DFT results

Q: What does MACE-MPA-0 (machine-learned potential) give for Cu₄O₂SeS (#4) (2/2 SL) (remark: doubtful)?
A: The bulk elastic modulus is 85 GPa.

Task: estimate the DFT (PBEsol) result for NaAgCl₂ (#47) (3/3 SL).
Answer: enthalpy of formation -1.13 eV per atom

Q: What does DFT (PBE) give for InAlAs₂ (#160)?
A: The directionally averaged hole effective mass (harmonic mean) is 0.082 m₀.

Q: What does PET-OMat-S (machine-learned potential) give for C15 HfZn₂ (#227)?
A: The enthalpy of formation is -0.22 eV per atom.